According to optB88-vdW//rev-vdW-DF2, CF3C(O)2CHC(CF3)O* on Ir(100) (remark: the same calculation in rev-vdW-DF2 missed its lab check) has a formation energy with H2O(g), CH4(g), HF(g) and H2(g) as reference species of 8.43 eV.

According to r2SCAN+rVV10//rev-vdW-DF2, the CH/CoSi(100) adsorption system (Co/Si-terminated, precovered with 15.4 Si atoms nm⁻²) (A = 1.17 nm²) (remark: the same calculation in rev-vdW-DF2 missed its lab check on clean surfaces; the slab's lower magnetic state isn't used) has a formation energy (reference species: CH4(g), H2(g)) of 0.34 eV and a change in adsorption energy relative to the clean surface (positive = weaker binding) of -0.90 eV.